Compound & Space group & Case & Method & Result \\
\hline
Zn$_3$CdS$_3$Se & Cm & - & Stillinger-Weber (force field) & bulk modulus 81 GPa \\
BiMgRb & P4/nmm & - & DFT-HSE06 & theoretical band gap 0.86 eV \\
RhNiCoPdO$_6$ & R3 & - & DFT-PBEsol & largest spin moment on one atom 1.252 μB; energy of mixing from PdCo2RhO6 and PdNi2RhO6 in the R3 structure -15.99 meV/atom \\
Ni$_2$HfSi$_2$ & I4/mmm & indium atom occupying a silicon lattice site, 1 in 10 & DFT-PBEsol & density of states within about 0.4 eV of the Fermi level 0.579 states/eV per atom \\